Calculated properties

According to WC, the point defect Sn_Ta in barium yttrium tantalate (space group Fm-3m, no. 225) (1/4 substitution) (remark: doubtful) has a net spin magnetisation per cell of 0.282 μ_B and a maximum local spin moment of 0.025 μ_B.